| formula | space group | method | result |
|---|---|---|---|
| rhombohedral In₆GaP₃As₄ | R3m, rhombohedral | PET-OMat-S (machine-learned potential) | Voigt–Reuss–Hill shear modulus 28.76 GPa; isotropic Young's modulus in the Voigt–Reuss–Hill (VRH) scheme 73.14 GPa; elastic constant C11 96.46 GPa; elastic constant C12 33.75 GPa; elastic constant C13 28.32 GPa; elastic constant C33 106.8 GPa |
| rhombohedral AsSeCl | R3m, rhombohedral | PET-OMAD-S+D3(BJ) (machine-learned potential) | Voigt–Reuss–Hill shear modulus 17.99 GPa; isotropic Young's modulus in the Voigt–Reuss–Hill (VRH) scheme 45.92 GPa; elastic constant C11 76.91 GPa; elastic constant C12 27.74 GPa; elastic constant C13 15.46 GPa; elastic constant C33 48.72 GPa |
| monoclinic Be₂Pb₂P₃Sb | C2, monoclinic | PET-OMat-S (machine-learned potential) | Voigt–Reuss–Hill shear modulus 32.32 GPa; isotropic Young's modulus in the Voigt–Reuss–Hill (VRH) scheme 81.72 GPa; Poisson's ratio (Voigt–Reuss–Hill average) 0.264; polycrystalline longitudinal sound velocity 4.163 km/s; polycrystalline transverse sound velocity 2.357 km/s; Debye temperature from elastic wave velocities 274.1 K |
| hexagonal Nb₄AlGeC₂ | P6̄m2, hexagonal | PET-OMat-S (machine-learned potential) | Voigt–Reuss–Hill shear modulus 107.1 GPa; isotropic Young's modulus in the Voigt–Reuss–Hill (VRH) scheme 268.1 GPa; elastic constant C11 300.0 GPa; elastic constant C12 94.52 GPa; elastic constant C13 134.6 GPa; elastic constant C33 295.1 GPa |
| rhombohedral LaInSe₂ | R3̄m, rhombohedral | PET-OMat-S (machine-learned potential) | Voigt–Reuss–Hill shear modulus 17.88 GPa; isotropic Young's modulus in the Voigt–Reuss–Hill (VRH) scheme 45.53 GPa; elastic constant C11 59.13 GPa; elastic constant C12 18.55 GPa; elastic constant C13 23.43 GPa; elastic constant C33 51.82 GPa |
| trigonal Ge₁₁C | P3m1, trigonal | MACE-MPA-0 (machine-learned potential) | Voigt–Reuss–Hill shear modulus 39.42 GPa; isotropic Young's modulus in the Voigt–Reuss–Hill (VRH) scheme 99.25 GPa; elastic constant C11 124.0 GPa; elastic constant C12 45.98 GPa; elastic constant C13 33.14 GPa; elastic constant C33 144.8 GPa |
| monoclinic Li₂YScSe₂S₂ | P2/m, monoclinic | PET-OMat-S (machine-learned potential) | Voigt–Reuss–Hill shear modulus 28.11 GPa; isotropic Young's modulus in the Voigt–Reuss–Hill (VRH) scheme 70.07 GPa; frequency of the highest optical mode at Γ in the computed cell 319.9 1/cm; excess enthalpy over a mechanical mixture of P2/m Li₂YScSe₄ and P2/m Li₂YScS₄ 2.910 meV atom⁻¹; Poisson's ratio (Voigt–Reuss–Hill average) 0.246; polycrystalline longitudinal sound velocity 4.743 km/s |
| orthorhombic ordered Na₀.₈Li₀.₂I | Immm, orthorhombic | PET-OMat-S (machine-learned potential) | Voigt–Reuss–Hill shear modulus 8.67 GPa; isotropic Young's modulus in the Voigt–Reuss–Hill (VRH) scheme 21.97 GPa; Poisson's ratio (Voigt–Reuss–Hill average) 0.267; polycrystalline longitudinal sound velocity 2.734 km/s; polycrystalline transverse sound velocity 1.542 km/s; Debye temperature from elastic wave velocities 158.6 K |
| monoclinic TaNiSi | C2/m, monoclinic | SevenNet-0 (machine-learned potential) | Voigt–Reuss–Hill shear modulus 45.22 GPa; isotropic Young's modulus in the Voigt–Reuss–Hill (VRH) scheme 126.2 GPa; Poisson's ratio (Voigt–Reuss–Hill average) 0.396; polycrystalline longitudinal sound velocity 4.931 km/s; polycrystalline transverse sound velocity 2.047 km/s; Debye temperature from elastic wave velocities 287.9 K |
| trigonal MgCd₂Zn₅O₈ | P3m1, trigonal | PET-OMat-S+D3(BJ) (machine-learned potential) | Voigt–Reuss–Hill shear modulus 34.23 GPa; isotropic Young's modulus in the Voigt–Reuss–Hill (VRH) scheme 93.71 GPa; elastic constant C11 161.0 GPa; elastic constant C12 94.72 GPa; elastic constant C13 90.80 GPa; elastic constant C33 202.2 GPa |
| AlNbO4 | F-43m | PBEsol | Voigt–Reuss–Hill shear modulus 20.53 GPa; isotropic Young's modulus in the Voigt–Reuss–Hill (VRH) scheme 57.50 GPa; elastic constant C11 113.8 GPa; elastic constant C12 87.61 GPa; elastic constant C44 27.72 GPa |
| SrSi2-type BaSi₂ | - | PET-OMAD-S (machine-learned potential) | Voigt–Reuss–Hill shear modulus 33.25 GPa; isotropic Young's modulus in the Voigt–Reuss–Hill (VRH) scheme 81.97 GPa; elastic constant C11 86.70 GPa; elastic constant C12 33.36 GPa; elastic constant C44 38.52 GPa; Poisson's ratio (Voigt–Reuss–Hill average) 0.233 |
| tetragonal K₂SeCl₄ | I4/mmm, tetragonal | SevenNet-l3i5 (machine-learned potential) | Voigt–Reuss–Hill shear modulus 5.38 GPa; isotropic Young's modulus in the Voigt–Reuss–Hill (VRH) scheme 13.79 GPa; elastic constant C11 23.72 GPa; elastic constant C12 4.24 GPa; elastic constant C13 4.85 GPa; elastic constant C33 19.42 GPa |
| hexagonal PtAg₃ | P6₃/mmc, hexagonal | PET-OMAD-S (machine-learned potential) | Voigt–Reuss–Hill shear modulus 47.62 GPa; isotropic Young's modulus in the Voigt–Reuss–Hill (VRH) scheme 128.5 GPa; elastic constant C11 204.2 GPa; elastic constant C12 120.5 GPa; elastic constant C13 95.29 GPa; elastic constant C33 245.8 GPa |
| monoclinic K₂SnHfTe₂Se₂ | P2/m, monoclinic | SevenNet-l3i5 (machine-learned potential) | Voigt–Reuss–Hill shear modulus 13.97 GPa; isotropic Young's modulus in the Voigt–Reuss–Hill (VRH) scheme 35.84 GPa; frequency of the highest optical mode at Γ in the computed cell 151.1 1/cm; excess enthalpy over a mechanical mixture of P2/m K₂SnHfSe₄ and P2/m K₂SnHfTe₄ 12.49 meV atom⁻¹; Poisson's ratio (Voigt–Reuss–Hill average) 0.283; polycrystalline longitudinal sound velocity 3.009 km/s |
| SrMg3SnN4 | Cm | SevenNet-0 (machine-learned potential) | Voigt–Reuss–Hill shear modulus 46.16 GPa; isotropic Young's modulus in the Voigt–Reuss–Hill (VRH) scheme 119.5 GPa; Poisson's ratio (Voigt–Reuss–Hill average) 0.294; polycrystalline longitudinal sound velocity 6.117 km/s; polycrystalline transverse sound velocity 3.301 km/s; Debye temperature from elastic wave velocities 448.8 K |
| trigonal Ti₄CP₂N | P3̄m1, trigonal | PET-OMAD-S (machine-learned potential) | Voigt–Reuss–Hill shear modulus 127.3 GPa; isotropic Young's modulus in the Voigt–Reuss–Hill (VRH) scheme 313.2 GPa; elastic constant C11 306.6 GPa; elastic constant C12 113.6 GPa; elastic constant C13 135.5 GPa; elastic constant C33 368.2 GPa |
| Ba3LaC4 | I4/mmm | PBEsol | Voigt–Reuss–Hill shear modulus 21.33 GPa; isotropic Young's modulus in the Voigt–Reuss–Hill (VRH) scheme 55.96 GPa; elastic constant C11 69.74 GPa; elastic constant C12 43.39 GPa; elastic constant C13 35.17 GPa; elastic constant C33 79.21 GPa |
| orthorhombic Eu₂Bi₃ | Immm, orthorhombic | PET-OMat-S (machine-learned potential) | Voigt–Reuss–Hill shear modulus 20.72 GPa; isotropic Young's modulus in the Voigt–Reuss–Hill (VRH) scheme 52.44 GPa; Poisson's ratio (Voigt–Reuss–Hill average) 0.265; polycrystalline longitudinal sound velocity 2.687 km/s; polycrystalline transverse sound velocity 1.519 km/s; Debye temperature from elastic wave velocities 154.6 K |
| Ba2SrSc4O9 | R-3m | rigid-ion Morse (force field) | Voigt–Reuss–Hill shear modulus 63.86 GPa; isotropic Young's modulus in the Voigt–Reuss–Hill (VRH) scheme 164.5 GPa; elastic constant C11 234.4 GPa; elastic constant C12 87.39 GPa; elastic constant C13 66.55 GPa; elastic constant C33 252.6 GPa |
| tetragonal RbCaH₂F | P4/mmm, tetragonal | PET-MAD-S 1.6+D3(BJ) (machine-learned potential) | Voigt–Reuss–Hill shear modulus 26.37 GPa; isotropic Young's modulus in the Voigt–Reuss–Hill (VRH) scheme 62.35 GPa; elastic constant C11 65.78 GPa; elastic constant C12 3.88 GPa; elastic constant C13 12.21 GPa; elastic constant C33 121.8 GPa |
| rhombohedral HfSn₃S₇Se | R3m, rhombohedral | PET-OMat-S (machine-learned potential) | Voigt–Reuss–Hill shear modulus 23.05 GPa; isotropic Young's modulus in the Voigt–Reuss–Hill (VRH) scheme 57.09 GPa; elastic constant C11 69.94 GPa; elastic constant C12 19.91 GPa; elastic constant C13 17.14 GPa; elastic constant C33 79.57 GPa |
| tetragonal Ag₂HgSiS₄ | I4̄2m, tetragonal | PBEsol | Voigt–Reuss–Hill shear modulus 18.02 GPa; isotropic Young's modulus in the Voigt–Reuss–Hill (VRH) scheme 49.68 GPa; elastic constant C11 83.22 GPa; elastic constant C12 60.52 GPa; elastic constant C13 60.61 GPa |
| rhombohedral HgGeF₆ | R3̄, rhombohedral | PBEsol | Voigt–Reuss–Hill shear modulus 11.99 GPa; isotropic Young's modulus in the Voigt–Reuss–Hill (VRH) scheme 30.38 GPa; elastic constant C11 34.63 GPa; elastic constant C12 5.86 GPa; elastic constant C13 19.78 GPa |